DFT results

According to LDA, In2SeS4 (#12) (remark: doubtful: it includes the strain energy of another functional's geometry) has an enthalpy of mixing ΔH_mix from the C2/m end members In2Se5 and In2S5 of -30.19 meV atom⁻¹.